First-principles data

Q: What does r2SCAN give for ScIrSi in P-62m?
A: The plasma frequency is 4.35 eV, the rms Fermi velocity is 6.67 ×10⁵ m/s, the resistivity times mean free path is 18.0 ×10⁻¹⁶ Ω m², the lowest plasma frequency is 1.97 eV, the highest plasma frequency is 7.01 eV and the resistivity times mean free path along best axis is 7.42 ×10⁻¹⁶ Ω m².

Task: estimate the r2SCAN result for IrZr₃S in Cmcm.
Answer: plasma frequency 3.23 eV, rms Fermi velocity 4.48 ×10⁵ m/s, resistivity times mean free path 22.4 ×10⁻¹⁶ Ω m², lowest plasma frequency 2.35 eV, highest plasma frequency 4.12 eV and resistivity times mean free path along best axis 15.5 ×10⁻¹⁶ Ω m²

Task: estimate the r2SCAN result for Ag₃Gd₃GeSi₂ in P6̄2m.
Answer: plasma frequency 1.05 eV, rms Fermi velocity 3.00 ×10⁵ m/s, resistivity times mean free path 150 ×10⁻¹⁶ Ω m², lowest plasma frequency 0.78 eV, highest plasma frequency 1.44 eV and resistivity times mean free path along best axis 94.1 ×10⁻¹⁶ Ω m²

Task: estimate the r2SCAN result for Zn₈Cu₃Sr₃ in Immm.
Answer: plasma frequency 4.52 eV, rms Fermi velocity 6.06 ×10⁵ m/s, resistivity times mean free path 16.3 ×10⁻¹⁶ Ω m², lowest plasma frequency 3.65 eV, highest plasma frequency 5.14 eV and resistivity times mean free path along best axis 13.4 ×10⁻¹⁶ Ω m²

Task: estimate the r2SCAN result for ZnFe₃V₂ in P4/mmm.
Answer: plasma frequency 2.89 eV, rms Fermi velocity 2.54 ×10⁵ m/s, resistivity times mean free path 16.7 ×10⁻¹⁶ Ω m², lowest plasma frequency 1.65 eV, highest plasma frequency 3.34 eV and resistivity times mean free path along best axis 12.9 ×10⁻¹⁶ Ω m²

Task: estimate the r²SCAN+rVV10 result for Sn4PTe2Se in P2/m.
Answer: plasma frequency 4.11 eV, rms Fermi velocity 7.53 ×10⁵ m/s, resistivity times mean free path 23.7 ×10⁻¹⁶ Ω m², lowest plasma frequency 3.73 eV, highest plasma frequency 4.32 eV and resistivity times mean free path along best axis 21.0 ×10⁻¹⁶ Ω m²

Q: What does r2SCAN give for NbFe4Sn in F-43m?
A: The plasma frequency is 1.53 eV, the rms Fermi velocity is 2.54 ×10⁵ m/s, the resistivity times mean free path is 63.5 ×10⁻¹⁶ Ω m² and the spin polarisation of current is 26 %.

Q: What does r2SCAN give for ZnLa₂As₄ in I4̄m2?
A: The plasma frequency is 4.52 eV, the rms Fermi velocity is 8.05 ×10⁵ m/s, the resistivity times mean free path is 24.3 ×10⁻¹⁶ Ω m², the lowest plasma frequency is 0.59 eV, the highest plasma frequency is 5.52 eV and the resistivity times mean free path along best axis is 16.4 ×10⁻¹⁶ Ω m².

Task: estimate the r2SCAN result for Ru2HfGa in P4/mmm.
Answer: plasma frequency 4.99 eV, rms Fermi velocity 5.40 ×10⁵ m/s, resistivity times mean free path 11.3 ×10⁻¹⁶ Ω m², lowest plasma frequency 4.50 eV, highest plasma frequency 5.84 eV and resistivity times mean free path along best axis 8.93 ×10⁻¹⁶ Ω m²

Task: estimate the r2SCAN result for NiMg₂P in Amm2.
Answer: plasma frequency 4.82 eV, rms Fermi velocity 5.98 ×10⁵ m/s, resistivity times mean free path 13.7 ×10⁻¹⁶ Ω m², lowest plasma frequency 3.32 eV, highest plasma frequency 6.29 eV and resistivity times mean free path along best axis 8.72 ×10⁻¹⁶ Ω m²

Q: What does r2SCAN give for Pd₅P₂ in C2/c?
A: The plasma frequency is 2.75 eV, the rms Fermi velocity is 3.90 ×10⁵ m/s, the resistivity times mean free path is 27.0 ×10⁻¹⁶ Ω m², the lowest plasma frequency is 2.46 eV, the highest plasma frequency is 2.89 eV and the resistivity times mean free path along best axis is 24.6 ×10⁻¹⁶ Ω m².

Q: What does r2SCAN give for SnIr₃Mg₂ in R3̄m?
A: The plasma frequency is 2.96 eV, the rms Fermi velocity is 3.15 ×10⁵ m/s, the resistivity times mean free path is 19.2 ×10⁻¹⁶ Ω m², the lowest plasma frequency is 2.63 eV, the highest plasma frequency is 3.53 eV and the resistivity times mean free path along best axis is 15.4 ×10⁻¹⁶ Ω m².

Q: What does r2SCAN give for TaNbZn in Cmmm?
A: The plasma frequency is 3.97 eV, the rms Fermi velocity is 4.35 ×10⁵ m/s, the resistivity times mean free path is 14.6 ×10⁻¹⁶ Ω m², the lowest plasma frequency is 3.77 eV, the highest plasma frequency is 4.15 eV and the resistivity times mean free path along best axis is 12.3 ×10⁻¹⁶ Ω m².

Task: estimate the r2SCAN result for Al₂AuPd₃ in P2₁/m.
Answer: plasma frequency 4.39 eV, rms Fermi velocity 7.03 ×10⁵ m/s, resistivity times mean free path 19.0 ×10⁻¹⁶ Ω m², lowest plasma frequency 3.64 eV, highest plasma frequency 5.21 eV and resistivity times mean free path along best axis 14.4 ×10⁻¹⁶ Ω m²

Task: estimate the r2SCAN result for AgAu14Ga in Amm2.
Answer: plasma frequency 6.20 eV, rms Fermi velocity 9.38 ×10⁵ m/s, resistivity times mean free path 12.8 ×10⁻¹⁶ Ω m², lowest plasma frequency 5.90 eV, highest plasma frequency 6.58 eV and resistivity times mean free path along best axis 12.0 ×10⁻¹⁶ Ω m²

Q: What does r2SCAN give for Tl₂CoPuCe₆ in Fm3̄m?
A: The plasma frequency is 2.50 eV, the rms Fermi velocity is 2.33 ×10⁵ m/s and the resistivity times mean free path is 19.6 ×10⁻¹⁶ Ω m².